Be on Al's site next to S on N's site in wurtzite AlN in P63mc (charge 0, atom: S with 1 Be at 2.12 Å and 3 Al at 2.20 to 2.24 Å, part of the defect) was studied in PBEsol ΔSCF on r²SCAN geometries (remark: such values missed their lab check, which had only other elements), where its S 2p binding energy minus that of sulfur substituting for nitrogen in charge state +1 equals -0.84 eV. an O vacancy with added F near the interface of monoclinic HfO2(001) on amorphous SiO2 (0.5 Å into the monoclinic HfO2 from interface 2) was studied in TASK (remark: one site in one model; one charge is only metastable; includes a wider rearrangement of the stack; the same calculation in HSE06 missed its lab check), where its thermodynamic transition level ε(-2/-3) referenced to the valence band maximum of monoclinic HfO2 equals 5.85 eV. Within r²SCAN on HSE06 geometries, vanadium substituting for titanium in rutile (titanium dioxide) (charge 0, spin 1/2, about C2v symmetry, nucleus: O with 3 Ti at 1.91 to 2.02 Å, 4.62 Å from the atom with the most spin, mean of 4 alike) (remark: its structure isn't quite that of the measured centre) is found to have an electric quadrupole interaction constant eQV_zz/h of O-17 of 1.31 MHz and a net spin within the atom's Voronoi cell of 0.000 electrons. A V(Sb) center in gallium antimonide-I (overall spin moment 0 μB when the defect charge is +1, 1 μB when it is 0) was studied in HSE06 + one-dimensional multiphonon theory (remark: one charge is never the lowest (negative U); the carrier changes its orbital on the way; one vibration describes it poorly; other routes probably dominate; such values missed their lab check badly, and real capture can be far faster), where its direct NMP electron capture cross section, 300 K, charge state +1 equals 4.1e-15 cm², its direct NMP electron capture cross section, 150 K, charge state +1 equals 6e-15 cm², its direct NMP electron capture cross section, 450 K, charge state +1 equals 2.9e-15 cm², its electron trapping coefficient at room temperature via direct multiphonon emission, trap charge state +1 prior to capture equals 2.5e-07 cm³/s and its E_a of the electron capture cross section around 300 K, defect initially in charge state +1 equals -0.02 eV. An Ag(B) center in tantalum diboride in No. 191 was studied in optB86b-vdW on r²SCAN geometries (remark: not checked against measurements), where its solution energy of Ag relative to bulk Ag and bulk B equals 4.66 eV. V_As near the Al2O3/In0.5Ga0.5As(110) interface (5.0 Å into the In0.5Ga0.5As from interface 1, the upper (110) face of In0.5Ga0.5As against Al2O3, site bonded to 2 Ga + 2 In) was studied in HSE06 (remark: one site in one model), where its net spin moment, q = -3 equals 0.00 μB and its shortest Ga-In distance across the vacancy in charge state -3 equals 2.67 Å. CH3CHNCH3 adsorbed on Ni/Si-terminated NiSi(010) (axes b < a < c) was studied in optB88-vdW//rev-vdW-DF2 (remark: the same calculation in rev-vdW-DF2 missed its lab check on binding energies), where its G_ads (harmonic), 10 Pa, 200 °C equals -0.78 eV, its G_ads (harmonic), 10 Pa, 300 °C equals -0.49 eV and its G_ads (harmonic), 10 Pa, 400 °C equals -0.21 eV. Within PBE0-D3(BJ)/SMD//B3LYP-D4 with no outer waters, the aqueous conversion of [Ce(C2H6O2)(H2O)6]³⁺ (distorted square antiprismatic, doublet, ligand bound by 2 alcohol OH, protonated at coordinated alcohol O ×2) to [Ce(C2H6O2)(H2O)7]³⁺ (square antiprismatic, doublet, ligand bound by 1 alcohol OH, protonated at alcohol O and coordinated alcohol O) (balanced by liquid water; ligand, in any protonation state: ethylene glycol) (remark: not checked against measurements) is found to have a ΔG° at 25 °C of 8.2 kJ/mol. The etch step (*Ge)2(*SiH)Ge• + CHF3(g) → (*Ge)2(*SiH)GeF + CHF2(g) (the dangling bond taking F from CHF3) on Si0.5Ge0.5(100)(2×1) with two H per dimer (one on each atom) (cell area 1.22 nm²) was studied in r²SCAN+rVV10 (remark: its k-points omit Γ, so the gap may be too wide; one random arrangement of the alloy), where its lowest unoccupied eigenvalue of the reacted slab, referenced to the vacuum level, with no gas-phase products present equals -3.73 eV. An O atom (bonded to 3 In and 1 Ga; 3.09 Å from the defect) at interstitial H (charge -1; as a hydroxyl; nearest metals Ga at 2.5 Å, In at 2.5 Å, In at 2.7 Å, In at 2.7 Å and In at 2.8 Å) in In-Ga-O in the amorphous phase (In:Ga at. ratio 1:1) was studied in r²SCAN (remark: not checked against measurements; a learned potential made the glass; it may ionize in a larger cell; metals trap two of the electrons, and in HSE06 such forms are almost never as stable as charge +1; includes a lasting rearrangement of the glass; without the cell's charged background, about 0.2 eV higher per unit of positive charge; with the core hole its sign may differ), where its O 1s BE shift (initial state only) vs. mean O BE of the defect-free film equals 0.36 eV and its O 1s binding energy shift in the initial-state approximation, relative to the same atom without the defect equals 0.52 eV. Within r²SCAN, an O atom (bonded to 1 In and 3 Zn; 3.43 Å from the defect) at an O vacancy (charge +2; the missing O was bonded to 4 In; nearest metals In at 2.4 Å, In at 2.5 Å, In at 2.5 Å, In at 2.7 Å and Zn at 3.5 Å) in In-Zn-O in the amorphous phase (In:Zn at. ratio 2:1) (remark: such values missed their lab check; a learned potential made the glass; the sign means little, as η is near 1) is found to have a ¹⁷O C_Q of 1.46 MHz and a η (EFG) of 0.93. Within optB88-vdW on rev-vdW-DF2 geometries, an ordered monolayer of the phosphonic acid C11H26NO3P (R-PO(OH)2 → RPO3H* + ½ H2, R = 11-aminoundecyl) on clean Ag(111) (4.63 molecules per square nanometre, with 1 in the computational cell) (remark: this kind of calculation missed its lab check; such changes were mostly too negative; noisy by about 0.05 eV) is found to have a change in work function after coating (Δφ) of -1.64 eV. Within DD-PBE0 on r²SCAN+rVV10 geometries, perovskite-phase BaTiO3 with 1 zinc and 2 niobium co-substituted for titanium in every 8 formula units (most stable ordering identified (Cm), optimized at zero stress) (remark: not checked against measurements) is found to have a calculated energy gap of 3.50 eV. a shorted capacitor of wurtzite Al0.67Sc0.33N (0001) between Pt(111) electrodes (8 cation planes thick, ordered alloy with zigzag chains of the rarer cation, fcc Pt strained to fit the film, single domain, with In in place of all the outermost cations at its top interface, at the top electrode) was studied in r²SCAN+rVV10 (remark: this method missed its lab check; a band edge is near the Fermi level in r2SCAN+rVV10, so carriers may spill into the film; an interface reacted; includes any change in the interface's bonding), where its n-type Schottky barrier for P away from the electrode relative to P toward it equals -0.84 eV and its effective charge-screening length l_eff equals -0.034 Å. Within G0W0@ωB97X-D3(BJ)//ωB97X-D3(BJ), gaseous BF3(NHMe2) (name: (dimethylamine)trifluoroboron) is found to have an ionization energy of occupied level 7, counted from the highest, degenerate levels grouped of 15.4 eV, an ionization energy of occupied level 8, counted from the highest, degenerate levels grouped of 15.6 eV, an ionization energy of occupied level 9, counted from the highest, degenerate levels grouped of 16.7 eV, an ionization energy of occupied level 10, counted from the highest, degenerate levels grouped of 17.3 eV, an ionization energy of occupied level 11, counted from the highest, degenerate levels grouped of 17.5 eV and an ionization energy of occupied level 12, counted from the highest, degenerate levels grouped of 18.1 eV. An O atom (neighbours Zn at 1.89 Å (which has 4 O), Zn at 1.91 Å (4 O), Zn at 2.00 Å (3 O), Zn at 2.04 Å (4 O); 3.69 Å from the defect) at an O vacancy holding one H (charge -1; as H on metal; the missing O was bonded to 1 Ga and 3 Zn; nearest metals Ga at 1.8 Å, Zn at 2.1 Å, Zn at 2.2 Å, Zn at 2.8 Å and Zn at 3.2 Å) in Ga-Zn-O in the amorphous phase (Ga:Zn at. ratio 1:2) was studied in r²SCAN ΔSCF (remark: not checked against measurements; a learned potential made the glass; metals trap two of the electrons, and in HSE06 such forms are almost never as stable as charge +1; without the cell's charged background, about 0.2 eV higher per unit of positive charge), where its E_B(O 1s) − ⟨E_B(O 1s, defect-free film)⟩ equals -0.11 eV. Within HSE06 on r²SCAN+rVV10 geometries, polar orthorhombic (Pca21) ZrO2 with In on 6.25% of the cation sites and compensating vacancies on 1.56% of the O sites ((111) film at +2% biaxial strain, one quasi-random Zr30In2O63 cell, uniform polarization reversal with oxygen crossing the cation planes, through Pbcm) (remark: not checked against measurements) is found to have a ferroelectric switching energy barrier of 195.5 meV per formula unit. Within HSE06 ΔSCF on r²SCAN geometries, an In atom (with a share of the trapped electrons; neighbours O at 2.10, 2.16, 2.21 and 2.27 Å; nearest metal Ga at 2.73 Å; 1.8 Å from the defect) at an O vacancy (charge 0; the missing O was bonded to 2 In and 1 Ga; nearest metals Ga at 1.6 Å, In at 1.8 Å, In at 2.5 Å, In at 3.3 Å and In at 3.5 Å) in a-In–Ga–Zn–O with cation ratio In:Ga:Zn = 4:1:1 (remark: not checked against measurements; a learned potential made the glass) is found to have an E_B(In 3d) − ⟨E_B(In 3d, defect-free film)⟩ of -0.23 eV. An O atom (bonded to 2 In, 1 Ga and 1 Zn; 2.71 Å from the defect) at an O vacancy holding one H (charge -1; as H on metal; the missing O was bonded to 2 In and 1 Ga; nearest metals In at 2.0 Å, Ga at 2.2 Å, In at 2.3 Å, In at 3.4 Å and Ga at 3.6 Å) in a-In–Ga–Zn–O with cation ratio In:Ga:Zn = 3:1:1 was studied in r²SCAN (remark: not checked against measurements; a learned potential made the glass; metals trap two of the electrons, and in HSE06 such forms are almost never as stable as charge +1; without the cell's charged background, about 0.2 eV higher per unit of positive charge; with the core hole its sign may differ), where its O 1s BE shift (initial state only) vs. mean O BE of the defect-free film equals 0.49 eV and its O 1s binding energy shift in the initial-state approximation, relative to the same atom without the defect equals -0.02 eV. an O vacancy with added 2 H near the interface of SiO2 on the polar faces of 4H-SiC (model 3) (0.8 Å into the a-SiO2 from interface 1, (0001) Si face of 4H-SiC in contact with SiO2) was studied in HSE06 (remark: one site in one model; not checked against measurements), where its passivation reaction energy referenced to H2 molecules, with the Fermi level at midgap of 4H-SiC (negative = exothermic) equals -0.38 eV. Within ωB97M-V//ωB97X-D3(BJ), the gas-phase dissociation SeCl(OSiMe3)⁻ → SeCl⁻ + OSiMe3 (remark: not checked against measurements) is found to have a dissociation energy at 0 K of 2.24 eV. Within r²SCAN+rVV10, the reaction O-H* + O-Ti(OEt)3* → (O)2Ti(OEt)2* + EtOH (later ligand exchange; following O-H* + Ti(OEt)4 → O-Ti(OEt)3* + EtOH; the grafted Ti is bonded to one O of the surface) on a-SiO2 slab with a surface OH concentration of 4.1 per nm² (cell area 1.45 nm²) (remark: one patch of a glass that a learned potential made) is found to have a TS bond length of the new H-O bond of 1.25 Å, a TS bond length of the new Ti-O bond of 2.25 Å, a TS bond length of the scissile O-H bond of 1.17 Å, a TS bond length of the scissile Ti-O bond of 1.98 Å and a transition-state ν_imag (lower bound) of 668 cm⁻¹. Within HSE06 ΔSCF on r²SCAN+rVV10 geometries, a Cl atom (bonded to In of the surface) of reacted SiH2Cl2 (split into ClH2Si (on P) and Cl (on In)) on clean InP(110) slab (adsorbed at a surface density of 0.68 × 10¹⁴ per cm²) (remark: its lab check passed, but had no case like this; other products may be lower) is found to have a Cl 2p3/2 BE (vs. E_vac of the adsorbate-free surface, one-point calibration to experiment) of 202.52 eV. An O atom (neighbours Zn at 1.95 Å (which has 4 O), Zn at 1.96 Å (4 O), Zn at 2.17 Å (5 O), In at 2.18 Å (6 O); 3.18 Å from the defect) at an O vacancy holding one H (charge +1; as H on metal; the missing O was bonded to 4 Zn; nearest metals Zn at 1.9 Å, Zn at 2.0 Å, Zn at 2.1 Å, Zn at 3.1 Å and Zn at 3.1 Å) in In-Zn-O in the amorphous phase (In:Zn at. ratio 1:5) was studied in HSE06 on r²SCAN geometries (remark: such values missed their lab check; a learned potential made the glass), where its ¹⁷O C_Q equals 5.82 MHz and its η (EFG) equals 0.31.